Calculated properties

HfO$_2$:Pr (Pca2₁, 6.25% cation-site substitution, 1.56% of O sites vacant for charge balance), zero stress, single Hf$_{30}$Pr$_2$O$_{63}$ SQS, homogeneous polarization switching via the tetragonal phase
functional: HSE06 on r2SCAN+rVV10 geometries
remark: the tetragonal structure is distorted; 4f levels left out
theoretical band gap E$_g$ (at the transition state): 5.9 eV

gallium nitride (GaN), Si–Li complex (Si$_{\mathrm{Ga}}$–Li$_{\mathrm{Ga}}$), charge 0, spin 1/2, about Cs symmetry, nucleus: N with 4 Ga at 1.95 to 1.96 Å, 2.99 Å from the atom with the most spin, mean of 2 alike
functional: DD-PBE0 on HSE06 geometries
isotropic hyperfine parameter A$_{iso}$ of ¹⁴N: 3.75 MHz
axial part b of the ¹⁴N hyperfine interaction (A∥ = a$_{iso}$ + 2b): 2.63 MHz
e²Qq/h (¹⁴N): 0.23 MHz
spin density integrated over the atom's Voronoi cell: 0.046 electrons